Task: estimate the PBE+D3(BJ) result for CsCl-type AuLi (No. 221) (+4.5% shear, axes [001] and [110]).
Answer: density of states within about 0.2 eV of the Fermi level 0.267 states/eV per atom, energy relative to the unstrained cell 4.911 meV/atom and shear stress 2.416 GPa

Q: What does LDA give for InB2N2P (No. 38) (remark: doubtful)?
A: The electron effective mass is 0.36 electron masses.